orthorhombic HgAuCu4Sb2S8 (Amm2, No. 38)
functional: HSE06
remark: doubtful: it includes the strain energy of another functional's geometry
ΔH_f: -0.17 eV/atom

monoclinic CdZn5Se4Te2 (Cm, No. 8), Hg atom occupying a Zn lattice site (site 5 of 5), 1 in 15
functional: PBEsol+D3(BJ)
remark: doubtful: it includes the strain energy of another functional's geometry
energy of substitution: 0.66 eV

kagome-staircase nickel orthovanadate, F atom occupying an O lattice site (site 2 of 3), 1 in 16
functional: r2SCAN+rVV10
remark: doubtful: the run may have ended in a false, metastable or unconverged electronic or spin state
energy of substitution: -0.01 eV

tetragonal Ba2Au4ZnGe3 (P-4m2, No. 115), Sb atom occupying a Ge lattice site (4-fold site), 6.67% Sb
functional: mBEEF
density of states N(E) averaged over approximately E_F ± 0.4 eV: 0.425 states/eV per atom

tetragonal Pt8Si (I4/mmm, No. 139)
functional: vdW-DF-C09
density of states N(E) averaged over approximately E_F ± 0.4 eV: 0.907 states/eV per atom

rhombohedral RaB2PbO6 (R-3, No. 148), neutral H at an interstitial site, 40-atom cell
functional: B3LYP
computed largest gap near E_F: 3.593 eV
computed energy gap between occupied and unoccupied states: 3.593 eV
total spin magnetic moment of the cell: 1 μ_B
maximum local spin moment: 0.715 μ_B

rhombohedral HfW2Fe9 (R-3m, No. 166), neutral Fe vacancy defect (6-fold site), 36-atom cell, from the pure elements
functional: r2SCAN
energy of formation: 1.81 eV

monoclinic Ga8P2As5Sb (Pm, No. 6), Si atom occupying a Ga lattice site (site 5 of 8), 1 in 16
functional: PET-MAD-S 1.6 (machine-learned potential)
energy of substitution: 0.86 eV

triclinic Sc3S4 (P-1, No. 2), P atom occupying a S lattice site (4-fold site), 1 in 16
functional: PET-OMat-S (machine-learned potential)
energy of substitution: 1.53 eV

triclinic MnC2N2S2 (P-1, No. 2), neutral S vacancy defect, 28-atom cell, from the pure elements
functional: LDA
remark: doubtful: it includes the strain energy of another functional's geometry
energy of formation: 1.85 eV

hexagonal Pd7B3 (P63mc, No. 186), P atom occupying a B lattice site, 1 in 12
functional: r2SCAN+D3(BJ)-ATM
density of states N(E) averaged over approximately E_F ± 0.4 eV: 0.322 states/eV per atom

monoclinic Y2Sc3SiTe5 (C2/m, No. 12)
functional: r2SCAN+SOC
computed E_g: 0.00 eV